{"compound": "(100) strontium iron rhenium oxide surface", "space_group": "I4/m, no. 87", "system": "11.0-Å-thick slab", "method": "HSE06", "remark": "doubtful", "maximum local spin moment [Bohr magnetons]": 4.021}